Task: estimate the r2SCAN+rVV10 result for Br2 adsorbed on amorphous HfO2 with 6.7 OH per nm² (coverage 0.84 per nm², intact) (remark: one small patch, and a learned potential made the glass).
Answer: total Bader charge summed over the adsorbate atoms, net of nuclear charge -0.18 e and adsorption-induced vacuum level shift 0.52 eV

Q: What does r2SCAN+rVV10 give for Si(OEt)4 adsorbed on Si(100)-(2×1), with one OH and one H on each dimer, and every OH on the same side of the row (molecularly adsorbed at 0.85 per nm²)?
A: The total Bader charge summed over the adsorbate atoms, net of nuclear charge is 0.03 e and the adsorption-induced vacuum level shift is -0.62 eV.

Task: estimate the rev-vdW-DF2 result for SiH2F adsorbed on Si-terminated NbSi2(10-12).
Answer: q$_{Bader}$(ads) -0.27 e, adsorbate-induced work function change, one adsorbate per 1.53 nm² -0.03 eV and upper end of the adsorbate's harmonic vibrational spectrum 2174 1/cm

Q: What does r2SCAN+rVV10 give for 2,4-pentanedione (enol form) adsorbed on the bare (111) surface of Cu$_2$O (molecularly adsorbed at 0.81 per nm²)?
A: The total Bader charge summed over the adsorbate atoms, net of nuclear charge is 0.03 e and the adsorption-induced vacuum level shift is -1.23 eV.